First-principles data

With r2SCAN, we obtain for HB3O5 (space group P21) a ΔEf of -2.2 eV per atom.
With PBE, we obtain for SrIn2S4 (space group Cccm) a ΔEf of -1.1 eV per atom.
With r2SCAN+rVV10, we obtain for CaLa3C (space group R-3m) a ΔEf of -0.1 eV per atom.
Calculations on CsNa2Pb2F7 (space group I4/mmm) with r2SCAN yield a ΔEf of -2.7 eV per atom.
With r2SCAN+rVV10, we obtain for SrCd2I6 (space group P-31m) a ΔEf of -1.1 eV per atom.
With r2SCAN, we obtain for Cu3NbTe2Se2 (space group Cmm2) a ΔEf of -0.5 eV per atom.
With r2SCAN+U, we obtain for manganese(III) oxide hydroxide (space group Pnma) a ΔEf of -1.7 eV per atom. When MnO(OH) (monoclinic, P21/c) is measured, the formation enthalpy is -577 kJ/mol (298 K).
Calculations on ZnMn2F6 (space group P42/mnm) with r2SCAN yield a ΔEf of -2.8 eV per atom.
With PBE, we obtain for CoBeB (space group Pnma) a ΔEf of -0.2 eV per atom.
With r2SCAN+rVV10, we obtain for Ba2PdZn3As4 (space group P-4m2) (ISPIN = 1) a ΔEf of -0.8 eV per atom.
With r2SCAN, we obtain for ScZr7Co16In8 (space group R3m) a ΔEf of -0.2 eV per atom.
Calculations on HfMoO4(SeO3) (space group P1) with r2SCAN+D4 yield a ΔEf of -2.2 eV per atom.